Calculated properties

At the r²SCAN+rVV10 level, the band of the Hf-O stretch of O bonded to Ga and Hf (mixed with the Ga-O stretch of O bonded to Ga and Hf; one mode per cell) at the reacting site after the step HfCl4 → HfCl3* + Cl* on clean β-Ga₂O₃(010) surface (cell area 1.4 nm²) (remark: not checked against measurements; other bonds also changed, which the equation doesn't show; the product may have lower forms) shows an absolute IR intensity A per cell (E-field perpendicular to the surface) of 77 km/mol.

At the r²SCAN+rVV10 level, the band of the antisymmetric In-C stretch of CH3 bonded to In (one mode per cell) at the reacting site after the step InMe3 → InMe2* + Me* on p(2×2)-O on Ru(0001) at a quarter monolayer in hcp hollows (cell area 1.0 nm²) (remark: not checked against measurements; the product may have lower forms) shows an absolute IR intensity A per cell (E-field perpendicular to the surface) of 0.1 km/mol.

At the rev-vdW-DF2 level, the band of the bend of CH bonded to two C and Ru (mixed with the C-C stretch of CH bonded to two C and Ru; the 3rd highest in wavenumber of 5 such; 2 modes per cell) at the reacting site before the step O-Ru(C5H5)* + H2O + H2O → O-Ru(OH)* + CpH + H2O (earlier: RuCp2 binds at O-H and loses Cp as CpH) on Q³ α-cristobalite SiO₂(101) surface (4.9 SiOH nm⁻²) (cell area 1.6 nm²) (remark: not checked against measurements) shows an absolute IR intensity A per cell (E-field perpendicular to the surface) of 1.6 km/mol.

At the r²SCAN+rVV10 level, the band of the wag of NH2 bonded to Si (one mode per cell) at the reacting site before the step N-Hf(NH2)(NMe2)2* + NH3 → N-Hf(NH2)2(NMe2)* + HNMe2 (earlier: Hf(NMe2)4 binds at N-H and loses NMe2 as HNMe2, then NH3 replaces the grafted group's NMe2 with NH2, releasing HNMe2) on (0001)-oriented β-Si₃N₄ with 6.0 NH₂ and 6.0 NH surface species per nm² (cell area 1.5 nm²) (remark: not checked against measurements; less sure, as it couples to atoms that were held) shows an absolute IR intensity A per cell (E-field perpendicular to the surface) of 19 km/mol.

At the PBEsol level, the band of the antisymmetric deformation of CH3 bonded to C (2 modes per cell) at the reacting site after the step Si-H* + Ru(EtCp)(dmpd) → Si-Ru(EtCp)* + Hdmpd (dmpd = 2,4-dimethylpentadienyl) on Si(100)-(2×1), with one H on each dimer atom (1.2 nm² cell) (remark: not checked against measurements; the product may have lower forms) shows an absolute IR intensity A per cell (E-field perpendicular to the surface) of 1.5 km/mol.

According to PBEsol, the band of the O-H stretch of hydrogen-bonded OH bonded to two Hf (3 modes per cell) at the reacting site before the step O-H* + TiCl4 → O-TiCl3* + HCl on hydroxylated monoclinic HfO2(-111), with 2.3 terminal OH and 2.3 bridging OH per nm² (1.3 nm² cell) (remark: not checked against measurements; rough, from few k-points) has an IR intensity per cell summed over both in-plane directions of 7500 km/mol.

According to PBEsol, the band of the bend of OH bonded to Al (mixed with the Al-O stretch of OH bonded to Al; 4 modes per cell) at the reacting site before the step O-H* + HfCl4 → O-HfCl3* + HCl on saturated AlN(10-10) with one Al–OH bond per topmost Al and one N–H bond per topmost N (cell area 0.9 nm²) (remark: not checked against measurements; rough, from few k-points) has an IR intensity per cell summed over both in-plane directions of 480 km/mol.

According to PBEsol, the band of the scissor of SH2 bonded to Zn (3 modes per cell) at the reacting site after the step S-H* + MoO2Cl2 → S-MoO2Cl* + HCl on zinc-blende ZnS(110), with one H2S for each top Zn, a third of them split into SH and H (1.2 nm² cell) (remark: not checked against measurements; the product may have lower forms; rough, from few k-points) has an IR intensity per cell summed over both in-plane directions of 390 km/mol.

According to r²SCAN+rVV10, the band of the bend of OH bonded to Ti (mixed with the torsion of OH bonded to Ti; the 3rd highest in wavenumber of 4 such; 2 modes per cell) on hydroxylated anatase TiO2(001), with 4.7 terminal OH per nm² (1.3 nm² cell) (remark: not checked against measurements; the real surface's full reconstruction is left out) has an absolute IR intensity A per cell (E-field perpendicular to the surface) of 1.7 km/mol.

According to r²SCAN+rVV10, the band of the O-H stretch of OH bonded to three La (3 modes per cell) at the reacting site after the step O-H* + MoO2Cl2 → O-MoO2Cl* + HCl on hydroxyl-covered (0001) facet of hexagonal-phase La₂O₃ (10.0 OH/nm²) (cell area 1.2 nm²) (remark: not checked against measurements; one of several forms of this termination; the product may have lower forms) has an absolute IR intensity A per cell (E-field perpendicular to the surface) of 24 km/mol.

At the r²SCAN+rVV10 level, the band of the symmetric Mo-C stretch of CH bonded to two C and two Mo (mixed with the skeletal bend at CH bonded to two C and two Mo; Mo-C stretch of CH bonded to two C and Mo; one mode per cell) at the reacting site before the step C5H5* + H* → CpH (earlier: CpH dissociates at a bond to H) on clean Mo(110) surface (cell area 1.1 nm²) (remark: not checked against measurements) shows an absolute IR intensity A per cell (E-field perpendicular to the surface) of 0.1 km/mol.

According to PBEsol, the band of the C-C stretch of CH bonded to two C and W (mixed with the bend of CH bonded to two C and two W; bend of CH bonded to two C and W; the highest in wavenumber of 3 such; one mode per cell) at the reacting site after the step aniline → NHPh* + H* (aniline dissociates at a bond to H) on clean W(110) surface (cell area 1.1 nm²) (remark: not checked against measurements; the product may have lower forms) has an absolute IR intensity A per cell (E-field perpendicular to the surface) of 0.0 km/mol.

At the rev-vdW-DF2 level, the band of the Si-H stretch of SiH3 bonded to O (the 2nd highest in wavenumber of 3 such; one mode per cell) at the reacting site before the step O-SiH3* + H2O → O-SiH2(OH)* + H2 (earlier: SiH3(NiPr2) binds at O-H and loses NiPr2 as HNiPr2) on a-InGaZnO₄ surface at a coverage of 6.9 OH/nm² (cell area 1.2 nm²) (remark: not checked against measurements; one small patch, and a learned potential made the glass) shows an absolute IR intensity A per cell (E-field perpendicular to the surface) of 27 km/mol.

At the PBEsol level, the band of the Ge-Si stretch of SiH3 bonded to Ge (one mode per cell) at the reacting site after the step SiH4(g) → SiH3* + H* (at the two atoms of one dimer (bare Ge and bare Ge)) on otherwise chlorine-saturated 2×1 germanium (001) surface (cell area 2.6 nm²) (remark: not checked against measurements; the product may have lower forms; rough, from few k-points) shows an IR intensity per cell summed over both in-plane directions of 0.6 km/mol.

At the rev-vdW-DF2 level, the band of the Mo-Cl stretch of Cl bonded to Cu and Mo (one mode per cell) at the reacting site after the step MoO2Cl2 → MoO2Cl* + Cl* on clean Cu(110) surface (cell area 1.1 nm²) (remark: not checked against measurements; the product may have lower forms) shows an absolute IR intensity A per cell (E-field perpendicular to the surface) of 6.4 km/mol.

According to rev-vdW-DF2, the band of the antisymmetric Si-C stretch of CH3 bonded to Si (mixed with the rock of CH3 bonded to Si; 2 modes per cell) at the reacting site before the step Cl* + SiMe3* → SiMe3Cl (earlier: SiMe3Cl dissociates at its bond to Cl) on clean Ir(111) surface (cell area 1.0 nm²) (remark: not checked against measurements) has an absolute IR intensity A per cell (E-field perpendicular to the surface) of 0.0 km/mol.

At the PBEsol level, the band of the Hf-O stretch of O bonded to Hf and Zr (one mode per cell) at the reacting site before the step O-H* + O-HfCl3* → (O)2HfCl2* + HCl (earlier: HfCl4 binds at O-H and loses Cl as HCl) on (-111) facet of monoclinic ZrO₂ hydroxylated to 4.5 bridging OH sites per nm² (cell area 1.3 nm²) (remark: not checked against measurements; rough, from few k-points) shows an IR intensity per cell summed over both in-plane directions of 570 km/mol.